Calculated properties

formula & space group & functional & remark & formation energy referenced to the I$\bar{4}$2d phases of AgGaSe$_2$ and NaGaSe$_2$ [meV/atom] \\
\hline
NaAgGa$_2$Se$_4$ & I$\bar{4}$, no. 82 & MACE-MPA-0 (machine-learned potential) & doubtful: the cell and its end members may not have kept one structure & 10.61 \\